{"compound": "ordered Ba0.25Sr0.75Ag", "space_group": "Pm", "method": "DFT-r2SCAN", "bulk modulus [GPa]": 29}
{"compound": "PtSc6O12", "space_group": "R-3", "method": "DFT-r2SCAN", "nearest-neighbour Pt–O distance [Å]": 1.95, "nearest-neighbour Sc–O distance [Å]": 2.04}
{"compound": "SrCa5Se6", "space_group": "C2/m", "method": "r²SCAN+rVV10", "stiffness coefficient c11 [GPa]": 97.7, "stiffness coefficient c12 [GPa]": 26.1, "stiffness coefficient c13 [GPa]": 33.6, "stiffness coefficient c22 [GPa]": 97.6, "stiffness coefficient c23 [GPa]": 33.6, "stiffness coefficient c33 [GPa]": 90.1}
{"compound": "DyYS2Br2", "space_group": "Pmm2", "method": "r²SCAN+rVV10 shifted to the HSE06 gap", "index of refraction along a at a wavelength of 589 nm": 2.21, "b-axis refractive index at 589 nm": 2.26, "refractive index along the c axis at 589 nm": 2.11}